First-principles data

TaSbO5 (Pm) by HSE06@PBE -> calculated widest gap near the Fermi level 2.997 eV, calculated gap between filled and empty levels 2.997 eV
In<sub>2</sub>Ga<sub>3</sub>AlP<sub>6</sub> (P1), neutral missing Ga atom (v<sub>Ga</sub>) (site 3 of 3), supercell of 24 atoms by DFT-PBE -> calculated widest gap near the Fermi level 0.779 eV, calculated gap between filled and empty levels 0.000 eV
ordered Ge<sub>0.25</sub>Si<sub>0.75</sub>O<sub>2</sub> (Cmmm) by PBE0 -> calculated widest gap near the Fermi level 6.316 eV, calculated gap between filled and empty levels 6.316 eV
GeSi<sub>2</sub>O<sub>6</sub> (C2), N-for-O substitution (N<sub>O</sub>) (site 1 of 3), doped with 16.7% nitrogen by mBJ (remark: doubtful) -> calculated widest gap near the Fermi level 4.539 eV